Task: estimate the r2SCAN result for Rh3PbGe2 (#14).
Answer: magnetization M 0.00 Bohr magnetons per atom

Q: What does r2SCAN give for AlB2-type ZrB2?
A: The magnetization M is 0.00 Bohr magnetons per atom.